First-principles data

## non-crystalline InGaZnO4, Zn atom (bonded to 4 O at 1.85 to 2.11 Å), melt-quench model no. 4, without defects
r²SCAN results
remark: such values missed their lab check; a learned potential made the glass
⁶⁷Zn quadrupole coupling C_Q (eQV_zz/h): -31.2 MHz
EFG asymmetry parameter η: 0.78